Simulation summary

| Compound | Symmetry | Case | Theory | Remark | Result |
|---|---|---|---|---|---|
| tetragonal Pt2Si (diplatinum silicide) | I4/mmm | free-standing [110] NW (diameter 0.46 nm), 6-atom Pt4Si2 repeat unit | RPBE on rescaled r2SCAN geometries | this method missed its lab check on elements' work functions; partly reconstructed from the ideal cut | workfunction ϕ 4.64 eV |
| orthorhombic IrSi (iridium monosilicide) | Pnma | free-standing (100) slab, 1.94 nm thick,, 21-atomic-layer slab, Si-terminated on both sides, unrelaxed spacing of 1.00 Å to the subsurface Ir layer | r2SCAN meta-GGA | this method missed its lab check on elements' work functions | workfunction ϕ 5.00 eV |
| rhodium (111) surface, bare before adsorption, with 16.1 × 10¹⁴ N atoms/cm² adsorbed | - | lateral cell area of 0.75 nm² | rev-vdW-DF2//r2SCAN+rVV10 | a rebuilt layer, which a real surface needn't reach; r2SCAN+rVV10 missed its lab check on level shifts; r2SCAN+rVV10's magnetism here may be an artefact | vacuum level relative to the Fermi level 5.83 eV; work function change relative to the unmodified surface 0.39 eV |